{"formula": "otherwise H-covered Si(001)-2×1 with rebonded SB steps", "case": "reaction Si2H6(g) → Si2H5* + H* (dissociative adsorption) at the two atoms of the upper terrace's last dimer (bare Si and bare Si), 4.73 nm² cell", "xc": "transition-state theory on HSE06-D3(BJ)//r2SCAN+rVV10", "remark": "r2SCAN+rVV10 missed its lab check on barriers; a bare dimer is flat rather than buckled in some state", "log₁₀ of the first-order rate constant for reaction from the adsorbed state, in s⁻¹, at 800 °C": 10.5, "log₁₀ of the first-order rate constant for reaction from the adsorbed state, in s⁻¹, at 1000 °C": 10.6}
{"formula": "2×1-reconstructed Si(001), otherwise H-terminated", "case": "reaction Si3H8(g) → SiH(SiH3)2* + H* (dissociative adsorption) at the two atoms of one dimer (bare Ge and bare Ge), 2.36 nm² surface cell", "xc": "transition-state theory on rev-vdW-DF2//r2SCAN+rVV10", "remark": "r2SCAN+rVV10 missed its lab check on barriers", "log₁₀ of the first-order rate constant for reaction from the adsorbed state, in s⁻¹, at 800 °C": 9.8, "log₁₀ of the first-order rate constant for reaction from the adsorbed state, in s⁻¹, at 1000 °C": 10.2}
{"formula": "Ge(100) (2×1) surface with two H per dimer, one on each dimer atom", "case": "reaction Ge-H* + BCl3 → Ge-BCl2* + HCl (ligand exchange on a hydrogen-ended surface), 1.28 nm² surface cell", "xc": "transition-state theory on rev-vdW-DF2//r2SCAN+rVV10", "remark": "not checked against measurements", "log₁₀ of the first-order rate constant for reaction from the adsorbed state, in s⁻¹, at 300 °C": 2.2, "log₁₀ of the first-order rate constant for reaction from the adsorbed state, in s⁻¹, at 400 °C": 3.9}
{"formula": "hydroxylated α-cristobalite SiO2(101) (4.9 OH/nm², single silanols)", "case": "etch step (*O)3SnF + HF(g) → (*O)2SnF2···*OH (HF adding across the Sn-O back bond; Sn in place of the reacting Si atom), 1.63 nm² surface cell", "xc": "transition-state theory on r2SCAN+rVV10", "remark": "this method missed its lab check on barriers; a lower adsorbed state, with the proton already passed, may exist", "base-10 logarithm of the first-order rate constant in s⁻¹ for reaction of the adsorbed reactant at 25 °C": 8.3, "base-10 logarithm of the first-order rate constant in s⁻¹ for reaction of the adsorbed reactant at 250 °C": 10.3, "base-10 logarithm of the first-order rate constant in s⁻¹ for reaction of the adsorbed reactant at 600 °C": 11.4}